Within transition-state theory on r²SCAN+rVV10, the reaction O-H* + Hf(MeCp)2Me(OMe) → O-Hf(MeCp)2(OMe)* + CH4 (Hf(MeCp)2Me(OMe) = methoxo(methyl)bis(methylcyclopentadienyl)hafnium) at a full inhibitor layer of ethanol (bound by EtOH + OH* → C2H5O* + H2O; 5.9 per nm²), less one molecule per cell, on a-HfO2 (6.7 OH/nm²) (1.19 nm² supercell, gas pressure 10 Pa) (remark: not checked against measurements; a spectator ligand has slipped on or left its metal; one patch of a glass that a learned potential made; with estimated vibrations) is found to have a log10 of the net rate per site in s⁻¹ at 150 °C, for this reaction in the absence of competing ones of -23.7, a log10 of the net rate per site in s⁻¹ at 250 °C, for this reaction in the absence of competing ones of -20.1 and a log10 of the net rate per site in s⁻¹ at 350 °C, for this reaction in the absence of competing ones of -17.6.
Within transition-state theory on r²SCAN+rVV10, the reaction O-[C5H13O2Si]* + MoO2Cl2 → O-MoOCl2(O[C5H13O2Si])* at a full inhibitor layer of trimethoxy(propyl)silane (bound by Si(nPr)(OMe)3 + H* → SiC5H13O2* + CH4O; 2.0 per nm²), less one molecule per cell, on amorphous WO3 with an OH density of 4.1 nm⁻², as a model of native W oxide (1.46 nm² supercell, gas pressure 10 Pa) (remark: not checked against measurements; from a constrained structure, not a true saddle; one patch of a glass that a learned potential made; with estimated vibrations) is found to have a base-10 logarithm of the Arrhenius A factor for reaction from the adsorbed precursor state in s⁻¹ at 400 °C of 13.2 and a log10 of the rate constant from the adsorbed state in s⁻¹ at 400 °C of -0.8.